DFT results

hexagonal MnWP₂Br₂ [P6̄m2] | rev-vdW-DF2 | cell volume per atom 23 Å³ per atom
tetragonal Cd₄GeSiO₈ [I4̄] | HSE | calculated band gap 2.9 eV
PdPt2NiSi4 [Pm] | GGA-PBEsol | cell volume per atom 14 Å³ per atom
In3AlO6 [R3] | SevenNet-l3i5 (machine-learned potential) | G_VRH 71.65 GPa | Young's modulus E in the Hill approximation 187.7 GPa | elastic modulus C11 294.2 GPa | elastic modulus C12 143.7 GPa | elastic modulus C13 99.97 GPa | elastic modulus C33 227.6 GPa
cubic Ni₅Ti [F4̄3m] | LDA | wavenumber of the lowest-lying optical phonon at the Brillouin zone centre (negative if imaginary) 70.74 1/cm
orthorhombic Bi₂La [Cmce] | LAK | heat of formation -0.7 eV per atom
monoclinic BiMn₂CuTe₄ [Cm] | GGA-PBE | heat of formation 0.0 eV per atom
ScNbPt2 [Amm2] | GGA-PBEsol | cell volume per atom 17 Å³ per atom